Computed values

r²SCAN+rVV10 run on CaIn5Bi2 (Pbam) finished: electric field gradient V_zz at Ca = -0.43 ×10²¹ V/m², quadrupole asymmetry parameter for calcium = 0.51, size of the Ca NMR quadrupolar coupling C_Q = 0.428 MHz, highest Ca NQR frequency = 0.089 MHz, electric field gradient V_zz at Bi = 28.8 ×10²¹ V/m², quadrupole asymmetry parameter for bismuth = 0.17